HSE06 run on Hg3Ga2Se6 in R3 finished: calculated least direct gap = 1.09 eV
r2SCAN run on 24R-silicon carbide finished: bulk modulus = 228 GPa [lab value: SiC (phase not stated): bulk modulus = 213 GPa (ceramic)]
r2SCAN, harmonic run on Cu6Ca2As5 in I4/mmm finished: lowest optical phonon at Γ (negative if imaginary) by r2SCAN = -49 cm⁻¹, highest phonon at Γ without the LO shift by r2SCAN = 223 cm⁻¹, lowest phonon among the waves that double the cell (negative if imaginary) by r2SCAN = -53 cm⁻¹, most imaginary phonon (negative, or 0 if there is none) by r2SCAN = -53 cm⁻¹, top of the phonon spectrum by r2SCAN = 231 cm⁻¹
r2SCAN+rVV10 run on sodium silicide (NaSi) in C2/c finished: calculated band gap = 1.41 eV
r2SCAN run on tripotassium sodium disulfate (K3Na(SO4)2) in P-3m1 finished: shear modulus = 23 GPa, Young's modulus = 58 GPa
r2SCAN run on Hf3Se in Cmcm finished: density = 12.76 g/cm³, energy above competing phases = 64 meV/atom, cohesive energy = 6.04 eV/atom, states at Fermi level = 0.547 per eV per atom
r2SCAN run on Cu3BiSe4 in I-42m finished: volume = 23.3 Å³ per atom
r2SCAN run on Bi2Ba4O9 in P63/mmc finished: net moment = 0.00 μB per atom
r2SCAN run on NbTi5C3 in C2/m finished: volume = 13.5 Å³ per atom
r2SCAN run on LiCr3O13P3(100) slab in P21/m finished: work function = 6.98 eV
PBEsol+DMFT at 600 K with a fixed double counting, paramagnetic run on Ni3Co2Th in Cmmm finished: paramagnet's gap by DMFT = 0.0 eV, mass enhancement by DMFT = 1.80, electronic heat capacity coefficient γ by DMFT, per formula unit = 42.8 mJ/(mol K²), largest instantaneous local moment along one axis by DMFT = 1.55 μB, paramagnet's largest lasting local moment along one axis by DMFT = 0.64 μB
r2SCAN run on CoMn in Pm-3m finished: shear modulus = 119 GPa, Young's modulus = 300 GPa
r2SCAN+DMFT at 600 K with a fixed double counting run on GaNi5As in P4/mmm finished: magnetic ions' share of the states at the poorer edge of the gap by DMFT, taken as 0 if there is no gap or a wide band sets it = 0.00 %
r2SCAN+rVV10 run on Nb4Bi5AgO18 in Cm finished: net moment = 0.00 μB per atom
r2SCAN run on RuZnLaSrO6 in Pc finished: volume = 12.4 Å³ per atom
PBEsol run on InRhLa in P-62m finished: energy of formation = -0.71 eV per atom